Simulation summary

Au2TiF6 (P-31m, no. 162), using the Ag2TiF6 cell parameters by PET-MAD-S 1.6+D3(BJ) (machine-learned potential) (remark: without LO-TO splitting) -> top zone-centre optical mode 648 cm-1